DFT results

| Crystal | Symmetry | Method | Remark | Compression modulus [GPa] |
|---|---|---|---|---|
| AuPd4In intermetallic | Cmmm, orthorhombic | HSE | doubtful: it relaxed to a cell whose proportions differ from the given one's by over 8% | 151 |
| U2N2Te | P-3m1, trigonal | GGA-PBEsol | - | 125 |